Simulation summary

AM05 run on orthorhombic Co₅Ge₂Pb₂Pd₃ (Pmm2), at p = 4.5 GPa finished: average DOS within approximately ±0.4 eV of the Fermi level = 1.030 states/eV per atom, degree of spin polarisation around E_F = -29.48 %, highest spin moment of any atom = 1.044 μ_B
LDA run on HfV3O8 (P2/m) finished: average DOS within approximately ±0.4 eV of the Fermi level = 0.513 states/eV per atom, degree of spin polarisation around E_F = 86.20 %, highest spin moment of any atom = 1.125 μ_B
vdW-DF-cx run on orthorhombic ordered NiSi₀.₂₅Ge₀.₇₅ (Pmn2₁) finished: average DOS within approximately ±0.4 eV of the Fermi level = 0.285 states/eV per atom
WC run on trigonal Fe₈Hf₃Nb (P3m1) finished: average DOS within approximately ±0.4 eV of the Fermi level = 1.077 states/eV per atom, degree of spin polarisation around E_F = -7.78 %, highest spin moment of any atom = 1.708 μ_B
GGA-PBEsol run on monoclinic Al₄CuRu (P2₁/m), uniaxially strained by +3% along [001], zero transverse strain finished: average DOS within approximately ±0.4 eV of the Fermi level = 0.415 states/eV per atom, E(ε) − E(0) = 8.224 meV/atom
GGA-PBEsol run on tetragonal ordered Ga₀.₈₇₅Al₀.₁₂₅Bi (P4̄m2) (remark: doubtful) finished: average DOS within approximately ±0.4 eV of the Fermi level = 0.113 states/eV per atom
r²SCAN run on orthorhombic FeNi₆Pt (Cmcm) finished: average DOS within approximately ±0.4 eV of the Fermi level = 0.871 states/eV per atom, degree of spin polarisation around E_F = -64.57 %, highest spin moment of any atom = 3.168 μ_B
GGA-PBEsol run on trigonal ordered Si₁.₅Ge₀.₅C (P3m1), at p = 1.5 GPa finished: average DOS within approximately ±0.4 eV of the Fermi level = 0.185 states/eV per atom
WC run on monoclinic ordered NbAs₀.₅P₀.₅ (Cm) finished: average DOS within approximately ±0.4 eV of the Fermi level = 0.269 states/eV per atom
GGA-PBEsol run on monoclinic BiGeSbTe₄ (C2/m) (remark: doubtful: the average over energy may be far from the value at the Fermi level itself, and can even change the other way) finished: average DOS within approximately ±0.4 eV of the Fermi level = 0.435 states/eV per atom
rev-vdW-DF2 run on trigonal C₅GeSi₆ (P3m1), at p = 1.5 GPa finished: average DOS within approximately ±0.4 eV of the Fermi level = 0.141 states/eV per atom
r²SCAN+rVV10 run on monoclinic NbO₄Zr (P2₁) (remark: doubtful) finished: average DOS within approximately ±0.4 eV of the Fermi level = 0.393 states/eV per atom
RPBE run on rhombohedral ordered Ta₀.₇₅Nb₀.₂₅Co₂ (R3m), NM calculation finished: average DOS within approximately ±0.4 eV of the Fermi level = 1.495 states/eV per atom
GGA-PBE run on cubic LiMn₂S₄ (Fd3̄m), under uniaxial strain of -1.5% in the [110] direction (remark: doubtful) finished: average DOS within approximately ±0.4 eV of the Fermi level = 0.483 states/eV per atom, degree of spin polarisation around E_F = -67.95 %
GGA-PBE run on orthorhombic dicobalt germanide (Pnma) finished: average DOS within approximately ±0.4 eV of the Fermi level = 1.018 states/eV per atom, degree of spin polarisation around E_F = -30.12 %, highest spin moment of any atom = 0.782 μ_B
rSCAN run on tetragonal Ge₃Ta₅ (I4/mcm), +1.5% isotropic strain within the (001) plane finished: average DOS within approximately ±0.4 eV of the Fermi level = 0.369 states/eV per atom
GGA-PBEsol run on trigonal Al₉Cu₂Ni₂Ti₂ (P3m1), applied [0001]–[112̄0] shear of +1.12% finished: average DOS within approximately ±0.4 eV of the Fermi level = 0.471 states/eV per atom, E(ε) − E(0) = 0.388 meV/atom, stress in shear = 0.730 GPa
LDA run on WReS4 (P21/m), at 3 GPa finished: average DOS within approximately ±0.4 eV of the Fermi level = 0.335 states/eV per atom
GGA-PBE run on orthorhombic CdFeSeTe (Pmmm), fixed CdFeSTe cell finished: average DOS within approximately ±0.4 eV of the Fermi level = 0.918 states/eV per atom, highest spin moment of any atom = 2.951 μ_B
revPBE run on trigonal Hf₂N₆NbZr₃ (P3m1), applied [11̄00]–[0001] shear of +2.4% finished: average DOS within approximately ±0.4 eV of the Fermi level = 0.281 states/eV per atom
GGA-PBE run on orthorhombic CFTSe (Fmm2), -1.6% isotropic strain within the (100) plane finished: average DOS within approximately ±0.4 eV of the Fermi level = 0.411 states/eV per atom, highest spin moment of any atom = 3.091 μ_B, E(ε) − E(0) = 3.698 meV/atom, direction-averaged in-plane stress σ_ip (positive for tension) = -1.560 GPa
GGA-PBEsol run on tetragonal Br₂Cr₂O₅Sr₃ (I4/mmm) finished: average DOS within approximately ±0.4 eV of the Fermi level = 0.278 states/eV per atom, degree of spin polarisation around E_F = 99.52 %, highest spin moment of any atom = 2.705 μ_B
LDA run on trigonal C₂Ge₂NbSi₃ (P3m1), at p = 6 GPa finished: average DOS within approximately ±0.4 eV of the Fermi level = 0.364 states/eV per atom
LDA run on monoclinic Co₂Si₂TiV (P2₁/m), -2% isotropic strain within the (001) plane (remark: doubtful: the average over energy may be far from the value at the Fermi level itself, and can even change the other way) finished: average DOS within approximately ±0.4 eV of the Fermi level = 0.749 states/eV per atom
SCAN run on orthorhombic IrO₈Ru₂Ta (Imm2), at p = 10 GPa finished: average DOS within approximately ±0.4 eV of the Fermi level = 0.440 states/eV per atom
GFN1-xTB (tight binding) run on TaNb3Se8 (P2/m), +1.5% biaxial strain in the (100) plane, other dimensions held finished: average DOS within approximately ±0.4 eV of the Fermi level = 1.292 states/eV per atom, E(ε) − E(0) = 4.678 meV/atom, direction-averaged in-plane stress σ_ip (positive for tension) = 2.312 GPa
PBE+D3(BJ) run on orthorhombic Mo₂Se₈TaW (Pmm2), +2% isotropic strain within the (010) plane (remark: doubtful) finished: average DOS within approximately ±0.4 eV of the Fermi level = 0.262 states/eV per atom
PBE+D3(BJ) run on hexagonal NbS₈Sn₃ (P6̄m2) (remark: doubtful) finished: average DOS within approximately ±0.4 eV of the Fermi level = 0.304 states/eV per atom
GGA-PBE run on thiospinel tricobalt tetrasulfide, -1% isotropic strain within the (001) plane finished: average DOS within approximately ±0.4 eV of the Fermi level = 0.649 states/eV per atom, E(ε) − E(0) = 1.898 meV/atom, direction-averaged in-plane stress σ_ip (positive for tension) = -2.120 GPa
r²SCAN run on Co2TiRuSi8 (Pmm2) finished: average DOS within approximately ±0.4 eV of the Fermi level = 0.259 states/eV per atom
GGA-PBEsol run on monoclinic C₆Hf₂Ta₃W (C2) finished: average DOS within approximately ±0.4 eV of the Fermi level = 0.297 states/eV per atom
GGA-PBEsol run on monoclinic GeSiW (Cm), under uniaxial strain of +0.8% in the [001] direction finished: average DOS within approximately ±0.4 eV of the Fermi level = 0.202 states/eV per atom, E(ε) − E(0) = 1.103 meV/atom, uniaxial stress (tension positive) = 3.071 GPa